DFT results

AgMg2AlSe4 [I-42m] by DFT-r2SCAN => shear modulus G 18 GPa, tensile modulus 48 GPa
RhSbAs [P21/c] by r2SCAN+rVV10 => E_form -0.6 eV per atom
Ni8GeSi2 [Immm] by DFT-r2SCAN => shear modulus G 85 GPa, tensile modulus 224 GPa
orthorhombic La2Ru5B4(010) [Fmmm, no. 69] by DFT-r2SCAN => electron work function 2.5 eV